Simulation summary

## the aqueous cleavage of the Si-O bond of Si(OSi(OH)3)2F-OSi(OH)3 (a cluster model of SiO2) by water (helped by H3PO4), 3 further explicit waters, etchant at 1 mol/L, associative path
ωB97M-V/C-PCM//B3LYP-D4 results
remark: this method missed its lab check
Gibbs free energy of the reactant complex relative to the separated reactants at 25 °C: 18.2 kJ mol⁻¹
relative Gibbs energy of intermediate 1 (adduct, 25 °C, separated reactants = 0): 52.7 kJ mol⁻¹
Gibbs energy ΔG of the 2nd intermediate (addition complex) relative to the infinitely separated reactants at 25 °C: 70.0 kJ mol⁻¹
Gibbs free energy change for forming the third intermediate (adduct) from the isolated reactants at 25 °C: 54.6 kJ mol⁻¹
ΔG(TS4) vs. separated reactants (Si–O cleavage, 25 °C): 59.2 kJ mol⁻¹
Gibbs energy ΔG of the post-reactive complex relative to the reactants at infinite separation (25 °C): 50.6 kJ mol⁻¹

## copper in Fm-3m, #225, isolated [100] wire in vacuum, 1.68 nm in diameter,, 69 atoms per unit cell
DFT-r2SCAN results
average relaxation-induced bond strain with respect to the ideal as-cut geometry: -0.6 %
largest center-to-center distance between atoms across the nanowire: 15.7 Å

## aqueous cleavage of the Zn-O bond of Zn(OH)(H2O)2-OSn(OH)3 (a cluster model of an oxide of In, Ga, Zn or Sn, such as IGZO or ITO) by H2O2 (keeping its O-O bond), explicit solvation by 3 further H2O, 1 mol dm⁻³ etchant, mechanism in which the metal first coordinates the new ligand
PBE0-D3(BJ)/SMD//B3LYP-D4 results
remark: this method missed its lab check; includes the metal's uptake of water; the metal may hold too few waters; forms with a further bridge, which can be much lower, were left out
Gibbs free energy of the reactant complex relative to the separated reactants at 25 °C: -67.8 kJ mol⁻¹
G(TS1) − G(separated reactants) for Zn–O formation at 25 °C: -47.6 kJ mol⁻¹
G_rel of the intermediate after coordination of a new non-water ligand to the metal and before bond cleavage (25 °C, reference: separated reactants): -57.0 kJ mol⁻¹
Gibbs energy of the second transition state relative to the separated reactants (2 Zn-O bonds break, 25 °C): -36.2 kJ/mol
Gibbs energy ΔG of the post-reactive complex relative to the reactants at infinite separation (25 °C): -48.1 kJ mol⁻¹

## amorphous 2:2:1 indium-gallium-zinc oxide, O atom (of a hydroxyl; neighbours Zn at 1.99 Å (which has 4 O), In at 2.12 Å (6 O), In at 2.55 Å (6 O); H at 0.985 Å; 0.98 Å from the defect) at interstitial H (charge +1; as a hydroxyl; nearest metals Zn at 2.5 Å, Zn at 2.7 Å, Ga at 2.8 Å, In at 2.8 Å and In at 2.9 Å)
DFT-r2SCAN results
remark: not checked against measurements; a learned potential made the glass; without the cell's charged background, about 0.2 eV higher per unit of positive charge; with the core hole its sign may differ
initial-state O 1s core-level shift (CLS) from the mean O binding energy in the defect-free film: 0.68 eV
O 1s binding energy shift without final-state effects, relative to the same atom in the absence of the defect: 1.59 eV

## ferroelectric lithium niobate, Ru_{Nb} defect
DFT-HSE06 results
distance between Ru and its nearest neighbor O in the +3 charge state: 1.72 Å
Ru dopant offset from the lattice site at q = +3: 0.15 Å
distance between Ru and its nearest neighbor O in the +2 charge state: 1.71 Å
Ru dopant offset from the lattice site at q = +2: 0.10 Å
distance between Ru and its nearest neighbor O in the +1 charge state: 1.76 Å
Ru dopant offset from the lattice site at q = +1: 0.07 Å

## reaction tmm* → CH2C(CH)CH2* + H* on Ru(0001), tmm: trimethylenemethane
RPBE//rev-vdW-DF2 results
remark: not checked against measurements
reaction energy with each species adsorbed separately: 0.33 eV

## gaseous ZrH4, name: zirconium tetrahydride
binary-encounter-Bethe (BEB) theory on Hartree-Fock orbitals with an ωB97M-V threshold results
remark: not checked against measurements; Hartree-Fock's electronic state may differ from DFT's
total electron-impact ionization cross section Q_ion(100 eV): 6.55 Å²
total electron-impact ionization cross section Q_ion(200 eV): 4.92 Å²
total electron-impact ionization cross section Q_ion(500 eV): 2.78 Å²
total electron-impact ionization cross section Q_ion(1000 eV): 1.66 Å²

## H-free amorphous silicon oxycarbide with 9 at.% C (Si42C10O64 model), one CO2 molecule, min.-energy site, 1 cell, d(center–nearest atom) = 2.9 Å in pristine glass, min. contact d(C···O) = 2.90 Å
r2SCAN+rVV10 results
remark: not checked against measurements; the glass is a bond-switching model; for the intact gas, which may also react with the glass
energy of solution from the gas phase (negative if energetically favourable): -0.55 eV
change in zero-point energy on dissolution: 0.02 eV

## the third intermediate in the aqueous cleavage of the Si-N bond of SiF3-NHSiH3 (a cluster model of silicon nitride) by water (helped by acetic acid), 3 further explicit waters, etchant at 1 mol/L, associative path; at this point: adduct
ωB97M-V/SMD//B3LYP-D4 results
WBI of the Si–N bond to the leaving group: 0.45
charge of the central Si in Knizia's intrinsic atomic orbital scheme: 2.00 e
IAO-derived partial atomic charge on the N being displaced: -0.95 e
Wiberg bond index of the newly formed Si–O bond: 0.74

## aqueous conversion of [Ce(C2H5NO2)(OH)(H2O)5]³⁺ (distorted dodecahedral, singlet, ligand bound by 2 carboxyl O, protonated at amine N) to [Ce(C2H5NO2)(OH)(H2O)6]³⁺ (tricapped trigonal prismatic, singlet, ligand bound by 2 carboxyl O, protonated at amine N), balanced by liquid water; ligand, in any protonation state: glycinate
ωB97M-V/SMD//B3LYP-D4 with no outer waters results
remark: not checked against measurements
standard Gibbs energy change (ΔG°, 25 °C): 2.0 kJ mol⁻¹

## tricarbonyl(2,3-dimethylbutadiene)ruthenium adsorbed on bare RuAl(110), molecular adsorption, coverage 1.00 nm⁻²
r2SCAN+rVV10 results
remark: at best metastable, as a reacted form is lower in r2SCAN+rVV10
largest C-C bond length change, adsorbed minus free molecule: -0.024 Å

## Sr3Rh8B6 in Fmmm, r2SCAN structure, axes a < b < c
DFT-HSE06 results
ballistic-limit conductance per cross-sectional area, current crossing the (111) plane: 0.299 ×10¹⁵ S/m²

## the Σ17 (410)[001] symmetric tilt grain boundary in fcc Ag
DFT-PBEsol results
remark: the same calculation in r2SCAN missed its lab check
specific grain boundary energy: 0.671 J m⁻²

## O vacancy with 2 N in place of 2 O beside it near the interface of amorphous Al2O3 on bixbyite In2O3(001), d_int = 0.1 Å (in a-Al2O3, from interface #1)
DFT-HSE06 results
remark: one site in one model; this method missed its lab check
isotropic 14N hyperfine parameter at the most spin-polarized atom in charge state +3: 27.4 MHz

## gaseous ReH3⁺, quartet, cation of: rhenium trihydride
PBE0-D3(BJ)//ωB97X-D3(BJ) results
ΔE_elec(sextet − quartet): 0.18 eV

## copper disulfide in Pa-3, #205, r2SCAN-relaxed structure
DFT-PBEsol results
average Fermi velocity: 5.03 ×10⁵ m/s

## otherwise hydrogen-covered silicon (110) surface, reaction SiCl4(g) → SiCl3* + Cl* (dissociative adsorption) at two bonded surface atoms (bare Si and bare Si), 1.25 nm² simulation cell
transition-state theory on HSE06-D3(BJ)//r2SCAN+rVV10 with a ωB97M-V cluster correction results
remark: r2SCAN+rVV10 missed its lab check on barriers
log10 of the rate constant in s⁻¹ from the adsorbed state at 800 °C: 9.8
log10 of the rate constant in s⁻¹ from the adsorbed state at 1000 °C: 10.1

## an isolated pair of neutral Zn and Nb atoms, lowest electronic state found, positive if the Nb end is positive
scalar-relativistic r2SCAN results
dipole moment at a separation of 2.2 Å: 0.49 D
dipole moment at a separation of 2.4 Å: -0.20 D
dipole moment at a separation of 2.6 Å: 0.97 D

## gaseous SnMe3(OCH2CF3), name: trimethyl(2,2,2-trifluoroethoxo)tin
binary-encounter-Bethe (BEB) theory on Hartree-Fock orbitals with an ωB97M-V threshold results
remark: not checked against measurements
total electron-impact ionization cross section Q_ion(70 eV): 19.3 Å²
total electron-impact ionization cross section Q_ion(100 eV): 19.4 Å²
total electron-impact ionization cross section Q_ion(200 eV): 16.2 Å²
total electron-impact ionization cross section Q_ion(500 eV): 9.89 Å²
total electron-impact ionization cross section Q_ion(1000 eV): 6.11 Å²

## Sc3SnB in Pm-3m, #221, r2SCAN-relaxed structure
DFT-HSE06 results
ρ₀λ product (constant mean free path approximation): 77.6 ×10⁻¹⁶ Ω m²

## non-crystalline SiCN hydrogenated to 39 at.% H (cell formula Si36N22C28H54), reaction Si-C + H2 → Si-H + H-C of one molecule with one Si-C bond, for cleavage of one typical Si–C bond of length 1.89 Å, Si center bound to 1 N and 3 C, departing C bound to 4 Si, angles at C of 89°, 104° and 132° to the bond
r2SCAN+rVV10 results
remark: not checked against measurements; the glass is a bond-switching model
initial-state energy (molecule next to the bond) referenced to the free gas and the bare glass: 0.09 eV

## gaseous SnMe3(tBu), name: (tert-butyl)trimethyltin
binary-encounter-Bethe (BEB) theory on Hartree-Fock orbitals with an ωB97M-V threshold results
remark: not checked against measurements
total electron-impact ionization cross section Q_ion(70 eV): 23.6 Å²
total electron-impact ionization cross section Q_ion(100 eV): 22.7 Å²
total electron-impact ionization cross section Q_ion(200 eV): 17.7 Å²
total electron-impact ionization cross section Q_ion(500 eV): 10.2 Å²
total electron-impact ionization cross section Q_ion(1000 eV): 6.12 Å²

## dissociation of gaseous AlH2(SiH3) into AlH2 and SiH3
r2SCAN-D4//ωB97X-D3(BJ) results
remark: not checked against measurements
bond dissociation energy at 0 K: 2.74 eV

## gaseous Rh(OAc)2, name: bis(acetato)rhodium
ωB97M-V//ωB97X-D3(BJ) results
Rh 4d weight in the excess-electron MO of the relaxed anion: 80 %
Rh 5s weight in the excess-electron MO of the relaxed anion: 16 %
√⟨r²⟩ of the excess-electron orbital at the anion's equilibrium structure: 1.3 Å